Simulation summary

[rev-vdW-DF2] solid Lu(C5Me5)2(allyl), molecular crystal, space group I-4, 4 formula units per primitive cell: mean r(Lu–C) = 2.583 Å, shortest intermolecular d(C···H) = 2.56 Å, shortest intermolecular d(C···C) = 3.31 Å, shortest intermolecular d(H···H) = 2.32 Å